Li on Mg's site in MgSiO3 [Pbca] (site 8c at 0.14 0.12 0.51) was studied in hybrid DFT (HSE06) (remark: further charges may be stable), where its (-/0) thermodynamic transition level above the valence band edge equals 1.03 eV and its (-/0) thermodynamic transition level below the conduction band edge equals 5.74 eV. Li on Zn's site in Zn4B6O13 [I-43m] was studied in hybrid DFT (HSE06) (remark: further charges may be stable), where its (-/0) thermodynamic transition level above the valence band edge equals 0.85 eV and its (-/0) thermodynamic transition level below the conduction band edge equals 4.63 eV.